[r²SCAN+rVV10//rev-vdW-DF2] SiH3* on Si-terminated Mo3Si(110) precovered by N(CH3)2* at 3.7 nm⁻², 1.35 nm² cell (remark: the same calculation in rev-vdW-DF2 missed its lab check on clean surfaces; the layer rearranges into a higher form than its reference, and a lower one may exist; the search may have missed a lower arrangement of the layer): formation energy with SiH4(g) and H2(g) as reference states = -0.72 eV, E_ads − E_ads(clean surface), positive if weaker = 0.59 eV
[optB88-vdW//rev-vdW-DF2] HCO on nickel-terminated δ-Ni2Si(100) (axes b < a < c) with a pre-existing silicon coverage of 15.3 atoms per nm², 1.05 nm² cell (remark: the same calculation in rev-vdW-DF2 missed its lab check on clean surfaces): formation energy E_f with respect to gaseous CH4, H2O and H2 = 0.86 eV, E_ads − E_ads(clean surface), positive if weaker = -0.52 eV
[r²SCAN+rVV10] substitutional W on the Hf site near the interface of amorphous HfO2 on monolayer WSe2, 1.8 Å into the amorphous HfO2 from interface 1, at a site bonded to 5 O, Fermi level at the VBM of monolayer WSe2, against bcc W and hcp Hf (remark: one site in one model; includes a wider rearrangement of the stack; not converged with the cell's size; not checked against measurements): ΔE_f, charge state -1 = 7.20 eV, ΔE_f, charge state -2 = 8.72 eV
[HSE06 hybrid DFT] interstitial O near the interface of amorphous HfO2 on amorphous InGaZn4O7, 0.3 Å into the amorphous HfO2 from interface 2, bonded to 1 O at charge +2, bonded to 1 Hf + 1 In + 1 Zn at charge -2, Fermi level at the VBM of amorphous InGaZn4O7, against O2 molecules (remark: one site in one model; the defect moves or rebonds away from this site; not converged with the cell's size; not checked against measurements): ΔE_f, charge state 0 = 0.85 eV
[rev-vdW-DF2] CH3O adsorbed on the (211) face of rhodium with an existing adlayer of 1.7 acac/nm², 1.78 nm² cell, acac: acetylacetonate (remark: this method missed its lab check on clean surfaces): formation energy E_f with respect to gaseous CH4, H2O and H2 = 0.40 eV
[HISS] Cl on O's site in amorphous Ga-Zn oxide (Ga:Zn = 5:1), mean over sites, Fermi level at the conduction band minimum, against ½Cl2 and ½O2 (remark: a learned potential made the glass; not checked against measurements): ΔE_f (charge +1) = 3.70 eV, ΔE_f (charge -1) = 3.08 eV
[rev-vdW-DF2] CHCHCO(ads) on Ir(100) (remark: this method missed its lab check): formation energy E_f with respect to gaseous CH4, H2O and H2 = 2.79 eV
[HISS] In vacancy near the pseudomorphic In0.5Ga0.5As/InP(001) interface, 6.7 Å into the InP from interface 1, at a site bonded to 4 P, Fermi level at the VBM of In0.5Ga0.5As, against tetragonal In (remark: one site in one model; a hybrid's energy for a metal is a doubtful reference; not checked against measurements): ΔE_f, charge state -2 = 5.79 eV, ΔE_f, charge state -3 = 6.54 eV
[r2SCAN meta-GGA] Ga vacancy near the Si3N4/Al0.25Ga0.75N interface, polar faces, 3.9 Å into the Al0.25Ga0.75N from interface 2, the N face, (000-1), of Al0.25Ga0.75N against Si3N4, at a site bonded to 4 N, Fermi level at the VBM of Al0.25Ga0.75N, against α-Ga (remark: one site in one model; the defect moves or rebonds away from this site; not converged with the cell's size; not checked against measurements): ΔE_f, charge state -3 = 12.00 eV
[optB88-vdW//rev-vdW-DF2] CH2NH2 at Al-terminated ZrAl3(110) (D0₂₃ phase) (remark: the same calculation in rev-vdW-DF2 missed its lab check): formation energy E_f with respect to gaseous CH4, NH3 and H2 = 0.02 eV
[optB88-vdW//rev-vdW-DF2] SiCl2CH3 adsorbate on a Ni/Si-terminated NiSi(010) slab (bulk axes b < a < c) (remark: the same calculation in rev-vdW-DF2 missed its lab check): E_f (vs. CH4(g), SiH4(g), HCl(g), H2(g)) = -2.66 eV
[r2SCAN meta-GGA] O interstitial near the interfaces of ZrO2 on SiO2 on Si(001), 2.4 Å into the amorphous SiO2 from interface 3, the second interface of SiO2 with ZrO2, bonded to 2 Si at charge 0, bonded to 2 Si at charge -2, Fermi level at the VBM of Si, against O2 molecules (remark: one site in one model; the defect moves or rebonds away from this site; not converged with the cell's size; not checked against measurements): ΔE_f, charge state -1 = 0.08 eV
[r²SCAN+rVV10//rev-vdW-DF2] SiH3SiH2SiH2 adsorbed on Ru/Si-terminated CsCl-type RuSi(110) precovered with 6.2 CO per nm², 0.97 nm² cell (remark: the same calculation in rev-vdW-DF2 missed its lab check on clean surfaces): formation energy with SiH4(g) and H2(g) as reference states = -1.40 eV
[optB88-vdW//rev-vdW-DF2] Mo(PF3)5 on Mo(110) with 3.4 preadsorbed I atoms per nm², 1.75 nm² cell (remark: the same calculation in rev-vdW-DF2 missed its lab check on clean surfaces; an adsorbed state may be short-lived): formation energy ΔE_f with respect to solid molybdenum and gaseous HF, PH3 and H2 = -11.97 eV
[r2SCAN meta-GGA] As-on-Al substitution close to the Al2O3/In0.5Ga0.5As(001) interface, In0.5Ga0.5As cation-terminated, 2.1 Å into the amorphous Al2O3 from interface 1, the upper cation-terminated (001) face of In0.5Ga0.5As against Al2O3, at a site bonded to 6 O, Fermi level at the VBM of In0.5Ga0.5As, against grey As and fcc Al (remark: one site in one model; includes a wider rearrangement of the stack; not converged with the cell's size; not checked against measurements): ΔE_f, charge state 0 = 5.79 eV
[rev-vdW-DF2] HfHCp(NH)Cl adsorbed on Hf/N-terminated HfN(100) (remark: this method missed its lab check): formation energy relative to Hf(s), CH4(g), HCl(g), NH3(g) and H2(g) = -0.58 eV
[rev-vdW-DF2] CHCHCHCCH adsorbate on NiAl(100), Al-terminated (remark: this method missed its lab check): formation energy with CH4(g) and H2(g) as reference states = 4.28 eV
[HSE06 hybrid DFT] N vacancy near the interface of SiO2 on Si3N4 (model 2), 4.9 Å into the amorphous Si3N4 from interface 2, at a site bonded to 3 Si, Fermi level at the VBM of amorphous Si3N4, against N2 molecules (remark: one site in one model; its rebonding leaves an atom further out short of a bond; not checked against measurements): ΔE_f, charge state +3 = -1.48 eV
[RPBE//rev-vdW-DF2] Al adatom on Pt(111) (remark: the same calculation in rev-vdW-DF2 missed its lab check): E_f vs. bulk Al = -1.25 eV
[HISS] an O vacancy near the interface of orthorhombic Hf0.5Zr0.5O2(100) on amorphous Al2O3, 0.1 Å into the amorphous Al2O3 from interface 2, at a site bonded to 2 Al + 1 Hf + 1 Zr, Fermi level at the VBM of orthorhombic Hf0.5Zr0.5O2, against O2 molecules (remark: one site in one model; not checked against measurements): ΔE_f, charge state +1 = 1.52 eV, ΔE_f, charge state 0 = 6.30 eV, ΔE_f, charge state -1 = 11.97 eV
[r²SCAN+rVV10//rev-vdW-DF2] Al(Me-AMD)(CH3) adsorbed on Al/Ru-terminated RuAl(110), Me-amd: N,N'-dimethylacetamidinate (remark: the same calculation in rev-vdW-DF2 missed its lab check; the slab's lower magnetic state isn't used): formation energy ΔE_f with respect to solid aluminum and gaseous CH4, NH3 and H2 = 2.37 eV
[HISS] interstitial O in amorphous In-Zn oxide (In:Zn = 5:1), at a site where it rests at charge 0 as a peroxide ion, with O bonded to Zn at 2.02 Å, Zn at 2.04 Å, In at 2.26 Å, and O bonded to In at 2.14 Å, In at 2.15 Å, Fermi level at the conduction band minimum, against ½O2 (remark: a learned potential made the glass; not checked against measurements, and a related check on crystals missed; one site in one model; includes a lasting rearrangement of the glass): ΔE_f (charge 0) = 0.94 eV, ΔE_f (charge -2) = -1.38 eV
[HSE06 (relaxed in HSE06)] amorphous InGaZnO4 containing an O_i defect, at a site where it rests at charge 0 as a peroxide ion, with O bonded to Ga at 1.86 Å, and O bonded to Zn at 2.01 Å, In at 2.15 Å, Fermi level at the conduction band minimum, against ½O2 (remark: a learned potential made the glass; not checked against measurements, and a related check on crystals missed; one site in one model; a lower form of another sort isn't counted): ΔE_f (charge -1) = 0.27 eV
[HISS] interstitial H in amorphous In-Ta oxide (In:Ta = 5:1), mean over sites, Fermi level at the conduction band minimum, against ½H2 (remark: a learned potential made the glass; not checked against measurements; single trapped electrons weren't searched, and may be lower in hybrids; some of its traps are shallow in r2SCAN, and may ionise in a larger cell): ΔE_f (charge -1) = 0.20 eV
[r2SCAN meta-GGA] near-interface Si vacancy in Si2N2O/Si(001), 2.3 Å into the Si from interface 1, at a site bonded to 4 Si, Fermi level at the VBM of Si, against Si (remark: one site in one model; a nearby site is lower; a lower state of another sort isn't counted; includes a wider rearrangement of the stack; not checked against measurements): ΔE_f, charge state +1 = 2.61 eV
[RPBE//rev-vdW-DF2] adsorbed SiFN(CH3)2 on Co/Si-terminated CoSi2(110) (remark: the same calculation in rev-vdW-DF2 missed its lab check; the surface itself rearranges): E_f vs. CH4(g), NH3(g), SiH4(g), HF(g) and H2(g) = 1.07 eV
[optB88-vdW//rev-vdW-DF2] Co(tmeda) adsorbed on Al/Co-terminated CoAl(110) precovered with 5.5 AlCl per nm², 0.91 nm² cell, tmeda: tetramethylethylenediamine (remark: the same calculation in rev-vdW-DF2 missed its lab check on clean surfaces; an adsorbed state may be short-lived): formation energy ΔE_f with respect to solid cobalt and gaseous CH4, NH3 and H2 = 4.83 eV
[r2SCAN meta-GGA] interstitial H near the interface of amorphous La2O3 on amorphous SiO2, 4.0 Å into the amorphous La2O3 from interface 1, bonded to 1 O at charge +2, bonded to 2 La at charge -1, Fermi level at the VBM of amorphous La2O3, against H2 molecules (remark: one site in one model; not checked against measurements): ΔE_f, charge state +1 = -2.61 eV
[HSE06 hybrid DFT] H at an interstitial site in amorphous In-Mg oxide (In:Mg = 5:1 at. ratio), mean over 8 sites with 2 In around the site, Fermi level at the conduction band minimum, against ½H2 (remark: a learned potential made the glass; not checked against measurements): E_f (q = -1, hydride only at q = -1) = 1.51 eV
[RPBE//rev-vdW-DF2] CH2CHCH adsorbed on the Al/Cu-terminated (101) surface of θ-CuAl2 (remark: the same calculation in rev-vdW-DF2 missed its lab check): formation energy with CH4(g) and H2(g) as reference states = 4.07 eV
[r²SCAN+rVV10//rev-vdW-DF2] atomic H adsorbed on Ru(10-15) precovered with 0.6 cymene per nm², 1.69 nm² cell, cymene: p-cymene (remark: the same calculation in rev-vdW-DF2 missed its lab check on clean surfaces; the search may have missed a lower arrangement of the layer): reaction energy of formation from gaseous H2 = -0.84 eV
[HISS] O_i point defect near the interface of a-HfO2 on a-In3GaZn2O8, 0.5 Å into the amorphous In3GaZn2O8 from interface 2, bonded to 1 Hf + 1 O + 2 Zn at charge 0, bonded to 2 Hf + 1 Zn at charge -2, Fermi level at the VBM of amorphous In3GaZn2O8, against O2 molecules (remark: one site in one model; not checked against measurements): ΔE_f, charge state 0 = 0.81 eV